With r2SCAN, we obtain for a dilute Ni solute in Zr3Ti2Ga3 (space group P63/mcm) (remark: it replaces Ga; with a chemical potential of -1.44 eV for the replaced atom) an enthalpy of dissolution of the solute from its elemental form of -0.16 eV.
With r2SCAN, we obtain for a dilute As dopant in monoclinic Ge3SiTi4 (space group P2_1/m, #11) (remark: it replaces Ge; with a chemical potential of 0.0 eV for the replaced atom) an enthalpy of dissolution of the solute from its elemental form of -0.15 eV.
With r2SCAN, we obtain for a dilute Mn solute in orthorhombic CoSe2 (space group Pnnm) (remark: it replaces Co; with a chemical potential of -1.01 eV for the replaced atom) an enthalpy of dissolution of the solute from its elemental form of -1.09 eV.
With r2SCAN, we obtain for a dilute Ru dopant in hexagonal Cu3Sn (space group P6_3/mmc, #194) (remark: it replaces Cu; with a chemical potential of 0.0 eV for the replaced atom) an enthalpy of dissolution of the solute from its elemental form of 0.36 eV.
With r2SCAN, we obtain for a dilute Se dopant in tetragonal O2Ru (space group P4_2/mnm, #136) (remark: it replaces Ru; with a chemical potential of -1.38 eV for the replaced atom) an enthalpy of dissolution of the solute from its elemental form of 1.27 eV.
Calculations on a dilute Ga dopant in ThCr2Si2-type As2BaRu2 (space group I4/mmm, #139) with r2SCAN (remark: it replaces As; with a chemical potential of -1.35 eV for the replaced atom) yield an enthalpy of dissolution of the solute from its elemental form of 0.04 eV.
Calculations on a dilute Ag dopant in bcc Ta with r2SCAN (remark: it replaces Ta) yield an enthalpy of dissolution of the solute from its elemental form of 0.82 eV, a ΔH_sol at saturation of 0.82 eV, a ΔV of -1.4 Å³ per solute atom and a strongest solute–vacancy binding energy among neighboring sites of 0.34 eV.
Calculations on a dilute P dopant in B1 SSc with r2SCAN (remark: it replaces S; with a chemical potential of -4.1 eV for the replaced atom) yield an enthalpy of dissolution of the solute from its elemental form of -3.63 eV.
Calculations on a dilute Hf dopant in Al with r2SCAN (remark: it replaces Al) yield an enthalpy of dissolution of the solute from its elemental form of -0.97 eV, a ΔH_sol at saturation of 0.79 eV, a ΔV of 7.4 Å³ per solute atom and a strongest solute–vacancy binding energy among neighboring sites of -0.24 eV.
Calculations on a dilute As dopant in tetragonal Mg2Pt (space group I4/mcm, #140) with r2SCAN (remark: it replaces Pt; with a chemical potential of -1.69 eV for the replaced atom) yield an enthalpy of dissolution of the solute from its elemental form of 0.02 eV.
With r2SCAN, we obtain for a dilute Ru dopant in β-AlNi (remark: it replaces Ni; with a chemical potential of -0.83 eV for the replaced atom) an enthalpy of dissolution of the solute from its elemental form of -0.90 eV.
Calculations on a dilute Cu dopant in tetragonal BLaNNi (space group P4/nmm, #129) with r2SCAN (remark: it replaces Ni; with a chemical potential of -0.26 eV for the replaced atom) yield an enthalpy of dissolution of the solute from its elemental form of 0.58 eV.
With r2SCAN, we obtain for a dilute P dopant in cubic Cr3Ge (space group Pm-3n, #223) (remark: it replaces Ge; with a chemical potential of -0.03 eV for the replaced atom) an enthalpy of dissolution of the solute from its elemental form of -0.58 eV.
With r2SCAN, we obtain for a dilute Rh solute in ZrCu2Zn (space group Fm-3m) (remark: it replaces Cu; with a chemical potential of -0.11 eV for the replaced atom) an enthalpy of dissolution of the solute from its elemental form of -0.71 eV.
Calculations on a dilute Ni dopant in hexagonal Al9Co2Sr (space group P6/mmm, #191) with r2SCAN (remark: it replaces Co; with a chemical potential of -1.75 eV for the replaced atom) yield an enthalpy of dissolution of the solute from its elemental form of -1.87 eV.
Calculations on a dilute Fe dopant in CsCl-type RuSi with r2SCAN (remark: it replaces Si; with a chemical potential of -1.3 eV for the replaced atom) yield an enthalpy of dissolution of the solute from its elemental form of -0.67 eV.